Relaxed structures from a DFT study of these cases:
- perovskite BaTiO3 with 6 Y for Ba and 6 Al for Ti in 8 formula units; one quasi-random cell, stress-free
- perovskite YAlO3; stress-free

They can include metastable forms, forms that only their symmetry keeps from distorting, and reference structures, such as a clean host or a free molecule. Many lattices were held, and may come from another functional. Learned potentials proposed many of the starting structures, and made any amorphous part.

A crystal, started in the perovskite structure (Al3BaTiY3O12), loosely relaxed in PBEsol with the lattice free:
{"group": "Pm", "cell": {"a": 7.552, "b": 7.48, "c": 7.595, "beta": 90.66}, "sites": [["Al", "2c", 0.2526, 0.251, 0.75], ["Al", "2c", 0.2528, 0.2497, 0.2624], ["Al", "2c", 0.7449, 0.251, 0.745], ["Ba", "1a", 0.0112, 0, 0.9909], ["Ba", "1b", 0.9918, 0.5, 0.0022], ["O", "1a", 0.2385, 0, 0.7128], ["O", "1a", 0.2792, 0, 0.3125], ["O", "1a", 0.6812, 0, 0.2107], ["O", "1a", 0.7439, 0, 0.7889], ["O", "1b", 0.2374, 0.5, 0.2237], ["O", "1b", 0.291, 0.5, 0.7861], ["O", "1b", 0.7309, 0.5, 0.688], ["O", "1b", 0.7874, 0.5, 0.3023], ["O", "2c", 0.001, 0.2154, 0.2527], ["O", "2c", 0.2231, 0.2981, 0.5062], ["O", "2c", 0.2959, 0.2213, 0.0062], ["O", "2c", 0.4986, 0.2256, 0.7102], ["O", "2c", 0.4987, 0.2946, 0.2968], ["O", "2c", 0.7047, 0.2878, 0.9995], ["O", "2c", 0.7709, 0.187, 0.5007], ["O", "2c", 0.9977, 0.2691, 0.7488], ["Ti", "2c", 0.7459, 0.2483, 0.2575], ["Y", "1a", 0.0227, 0, 0.4994], ["Y", "1a", 0.5068, 0, 0.963], ["Y", "1a", 0.5158, 0, 0.5048], ["Y", "1b", 0.4671, 0.5, 0.5248], ["Y", "1b", 0.4704, 0.5, 0.0322], ["Y", "1b", 0.9962, 0.5, 0.5233]]}

A crystal, started in the perovskite structure (Al3BaTiY3O12), loosely relaxed in PBEsol with the lattice free:
{"group": "Pm", "cell": {"a": 7.569, "b": 7.478, "c": 7.578, "beta": 90.25}, "sites": [["Al", "2c", 0.2539, 0.2488, 0.2579], ["Al", "2c", 0.254, 0.2502, 0.7463], ["Al", "2c", 0.7445, 0.2501, 0.2529], ["Ba", "1a", 0.0154, 0, 0.0026], ["Ba", "1b", 0.9955, 0.5, 0.0115], ["O", "1a", 0.2158, 0, 0.709], ["O", "1a", 0.2715, 0, 0.3013], ["O", "1a", 0.6985, 0, 0.2076], ["O", "1a", 0.7597, 0, 0.7948], ["O", "1b", 0.2482, 0.5, 0.2283], ["O", "1b", 0.3084, 0.5, 0.7824], ["O", "1b", 0.7181, 0.5, 0.6778], ["O", "1b", 0.7707, 0.5, 0.2977], ["O", "2c", 0.2256, 0.2985, 0.5038], ["O", "2c", 0.2948, 0.2215, 0.0025], ["O", "2c", 0.4966, 0.2061, 0.7095], ["O", "2c", 0.4999, 0.2784, 0.2934], ["O", "2c", 0.7042, 0.2893, 0.9987], ["O", "2c", 0.7717, 0.1868, 0.4959], ["O", "2c", 0.9991, 0.2822, 0.7499], ["O", "2c", 0.9999, 0.2291, 0.2559], ["Ti", "2c", 0.7477, 0.2505, 0.74], ["Y", "1a", 0.0203, 0, 0.484], ["Y", "1a", 0.5099, 0, 0.9741], ["Y", "1a", 0.5192, 0, 0.4768], ["Y", "1b", 0.4643, 0.5, 0.5018], ["Y", "1b", 0.4777, 0.5, 0.0333], ["Y", "1b", 0.9975, 0.5, 0.4928]]}

A crystal, started in the perovskite structure (Al3BaTiY3O12), relaxed in PBEsol with the lattice free:
{"group": "Cc", "cell": {"a": 10.693, "b": 10.672, "c": 7.513, "beta": 90.32}, "sites": [["Al", "4a", 0.0007, 0.2555, 0.2498], ["Al", "4a", 0.2445, 0.4956, 0.2508], ["Al", "4a", 0.4958, 0.2446, 0.2517], ["Ba", "4a", 0.4949, 0.4984, 0.4952], ["O", "4a", 0.0379, 0.2583, 0.0023], ["O", "4a", 0.1, 0.3983, 0.2865], ["O", "4a", 0.1213, 0.1246, 0.7255], ["O", "4a", 0.1367, 0.3628, 0.7123], ["O", "4a", 0.1412, 0.1435, 0.2923], ["O", "4a", 0.2366, 0.4722, 0.0021], ["O", "4a", 0.2601, 0.0457, 0.0023], ["O", "4a", 0.3527, 0.3526, 0.2775], ["O", "4a", 0.3607, 0.1399, 0.6926], ["O", "4a", 0.3732, 0.3751, 0.7348], ["O", "4a", 0.4011, 0.0974, 0.294], ["O", "4a", 0.4631, 0.2319, 0.002], ["Ti", "4a", 0.253, 0.003, 0.2481], ["Y", "4a", 0.0063, 0.4997, 0.0309], ["Y", "4a", 0.2441, 0.2618, 0.5015], ["Y", "4a", 0.2508, 0.2596, 0.9549]]}

A crystal, started in the perovskite structure (Al3BaTiY3O12), relaxed in r2SCAN+rVV10 with the lattice free:
{"group": "Cc", "cell": {"a": 10.697, "b": 10.686, "c": 7.497, "beta": 90.3}, "sites": [["Al", "4a", 0.2438, 0.497, 0.251], ["Al", "4a", 0.4969, 0.2442, 0.2519], ["Al", "4a", 0.4999, 0.2442, 0.7495], ["Ba", "4a", 0.4952, 0.4977, 0.4951], ["O", "4a", 0.0356, 0.2558, 0.0016], ["O", "4a", 0.1012, 0.3971, 0.281], ["O", "4a", 0.1215, 0.1254, 0.7227], ["O", "4a", 0.136, 0.3634, 0.7174], ["O", "4a", 0.1413, 0.1442, 0.2896], ["O", "4a", 0.237, 0.4773, 0.0018], ["O", "4a", 0.2604, 0.0462, 0.0012], ["O", "4a", 0.3519, 0.3522, 0.2702], ["O", "4a", 0.3624, 0.138, 0.6914], ["O", "4a", 0.3724, 0.3739, 0.7378], ["O", "4a", 0.4, 0.0991, 0.2931], ["O", "4a", 0.4658, 0.2301, 0.0014], ["Ti", "4a", 0.2533, 0.0013, 0.2496], ["Y", "4a", 0.0052, 0.4991, 0.5285], ["Y", "4a", 0.2438, 0.2625, 0.5032], ["Y", "4a", 0.251, 0.2622, 0.9691]]}

A crystal, started in the perovskite structure (Al3BaTiY3O12), relaxed in LDA with the lattice free:
{"group": "Cc", "cell": {"a": 10.603, "b": 10.583, "c": 7.446, "beta": 90.36}, "sites": [["Al", "4a", 0.0004, 0.2553, 0.2496], ["Al", "4a", 0.2444, 0.4958, 0.2508], ["Al", "4a", 0.4959, 0.2445, 0.252], ["Ba", "4a", 0.4951, 0.498, 0.4953], ["O", "4a", 0.0374, 0.2573, 0.0021], ["O", "4a", 0.1, 0.3981, 0.285], ["O", "4a", 0.1213, 0.1249, 0.7248], ["O", "4a", 0.1368, 0.3628, 0.7146], ["O", "4a", 0.141, 0.1434, 0.2915], ["O", "4a", 0.2368, 0.4744, 0.002], ["O", "4a", 0.2609, 0.0461, 0.0019], ["O", "4a", 0.3522, 0.3521, 0.2744], ["O", "4a", 0.3608, 0.1399, 0.6919], ["O", "4a", 0.3731, 0.375, 0.7361], ["O", "4a", 0.4013, 0.0975, 0.2938], ["O", "4a", 0.4643, 0.2311, 0.0018], ["Ti", "4a", 0.253, 0.0024, 0.249], ["Y", "4a", 0.0054, 0.4998, 0.5311], ["Y", "4a", 0.2432, 0.2625, 0.5017], ["Y", "4a", 0.2511, 0.2604, 0.9579]]}
